Simulation summary

Task: estimate the PBE+D3(BJ) result for LiTlSn2As4 (I-4) (at 3 GPa).
Answer: theoretical lowest direct bandgap 0.167 eV

Q: What does PBE+U give for CaLa<sub>2</sub>TiO<sub>6</sub> (R-3)?
A: The theoretical lowest direct bandgap is 3.549 eV.